Simulation summary

At the DFT-LDA level, Li<sub>5</sub>NBr<sub>2</sub> (Immm, No. 71) (remark: doubtful: it includes the strain energy of another functional's geometry) shows a formation energy of -1.2 eV/atom.

According to HSE06 hybrid DFT, a (100) film of ZrMnPt2 (about 8 Å thick, with Ti for the outermost Mn) has a magnetic moment of 0.6 μB/atom.

At the r2SCAN+rVV10 level, a chlorine atom occupying an oxygen lattice site (Cl<sub>O</sub>) (site 1 of 3) in Ca<sub>2</sub>Co<sub>3</sub>O<sub>8</sub> (C2/m, No. 12) (1 of 16 replaced) shows a density of states within about 0.4 eV of the Fermi level of 0.284 states/eV per atom, a spin polarisation near the Fermi level of -90.04 %, a net spin moment of the cell of 5 μB and a largest spin moment on one atom of 0.722 μB.

At the r2SCAN meta-GGA level, Ca2MgHf9N3 (P-3m1) shows a volume of 19 Å³/atom.

According to PET-MAD-S 1.6 (machine-learned potential), a neutral tungsten vacancy defect (Vac<sub>W</sub>) in WTiC<sub>2</sub> (Pmm2, No. 25) (32-atom supercell, referenced to the pure elements) has a formation energy of 6.0 eV.

According to r2SCAN+D3(BJ)-ATM, an indium atom occupying a titanium lattice site (In<sub>Ti</sub>) in Ti<sub>2</sub>Pd<sub>3</sub> (C2/m, No. 12) (1 of 12 replaced) has a density of states within about 0.4 eV of the Fermi level of 0.706 states/eV per atom.

At the HSE06 hybrid DFT level, TaIr<sub>2</sub>Cu (P4/mmm, No. 123) shows a density of states within about 0.4 eV of the Fermi level of 0.158 states/eV per atom.

According to r2SCAN meta-GGA, a (010) slab of BaCaNi (P2<sub>1</sub>/m, No. 11) (6.2 Å thin film) has a work function of 2.4 eV.

At the r2SCAN meta-GGA level, a (11-20) slab of Zr<sub>4</sub>GeC<sub>2</sub>As (P-6m2, No. 187) (6.7 Å thin film) shows a work function of 3.2 eV.

At the MGGAC level, a 2D slab of Pt<sub>3</sub>TeS<sub>2</sub>Se<sub>3</sub> (remark: doubtful) shows an ionization potential of 6.1 eV.

At the r2SCAN meta-GGA level, a (001) slab of VB<sub>3</sub> (C2/m, No. 12) (5.5 Å thin film) shows a mean distance to the nearest neighbour of 1.741 Å, a distance between the film's outermost nuclei of 4.007 Å and a shortest distance between two atoms of 1.617 Å.

According to DFT (PBEsol), neutral interstitial oxygen (O<sub>i</sub>) in PtTiNb<sub>2</sub>S<sub>8</sub> (P3m1, No. 156) (calculated in a cell of 36 atoms) has a density of states within about 0.4 eV of the Fermi level of 0.355 states/eV per atom.

According to HSE06 hybrid DFT, a cobalt atom occupying a palladium lattice site (Co<sub>Pd</sub>) in BaLaPd<sub>2</sub>Ga<sub>2</sub> (P-3m1, No. 164) (1 of 8 replaced) has a substitution energy of 2.4 eV.

According to HSE06 hybrid DFT, neutral antisite tin on the gold sublattice (Sn<sub>Au</sub>) (site 2 of 3) in Y<sub>6</sub>Au<sub>5</sub>Sn (Cmmm, No. 65) (calculated in a cell of 36 atoms) has a density of states within about 0.4 eV of the Fermi level of 0.497 states/eV per atom.

According to DFT-LDA, an In-for-Hg substitution (In_Hg) in SnHgAg₂Te₄ (I4̄2m) (1 of 4 replaced) (remark: doubtful: it includes the strain energy of another functional's geometry) has a substitution energy of -0.4 eV.

According to HSEsol, a (010) slab of VHf<sub>2</sub>NbC<sub>4</sub> (C2/m, No. 12) (6.3 Å thin film) (remark: doubtful: it includes the strain energy of another functional's geometry) has a surface energy of 3.5 J/m2.

At the HSE06 hybrid DFT level, a (110) slab of V<sub>2</sub>Al<sub>3</sub> (P4/m, No. 83) (8.5 Å thin film) (remark: doubtful: it includes the strain energy of another functional's geometry) shows a surface energy of 2.3 J/m2.

According to BEEF-vdW, the (10-10) surface of CaCuBi (P63mc) (15.9 Å film) (remark: doubtful: it includes the strain energy of another functional's geometry) has a surface energy of 0.8 J/m2.

At the r2SCAN+SOC level, the (010) surface of HfNb3C2N2 (Cm) (7.7 Å film) shows a work function of 4.0 eV.

According to r2SCAN meta-GGA, HgSiO<sub>3</sub> (R-3c, No. 167) has a formation energy of -1.6 eV/atom.

At the DFT (PBEsol) level, a nickel atom occupying a rhodium lattice site (Ni<sub>Rh</sub>) in TaRhCo<sub>2</sub> (P4/mmm, No. 123) (doped with 25% nickel) (remark: doubtful: the average over energy may be far from the value at the Fermi level itself, and can even change the other way) shows a density of states within about 0.4 eV of the Fermi level of 0.938 states/eV per atom.

At the r2SCAN meta-GGA level, a copper atom occupying a magnesium lattice site (Cu<sub>Mg</sub>) in double perovskite MgLa<sub>2</sub>GeO<sub>6</sub> (1 of 4 replaced) (remark: doubtful: the run may have ended in a false, metastable or unconverged electronic or spin state) shows a calculated widest gap near the Fermi level of 3.079 eV and a calculated gap between filled and empty levels of 0.000 eV.

According to MACE-MPA-0 (machine-learned potential), BaPt<sub>2</sub>Zn<sub>2</sub> (I4/mmm, No. 139) has a volume of 22 Å³/atom.

At the rVV10 level, a neutral O vacancy in FeOBr (P2/c) (24-atom cell) (remark: doubtful) shows a net spin moment of the cell of 0.401 μB and a largest spin moment on one atom of 3.493 μB.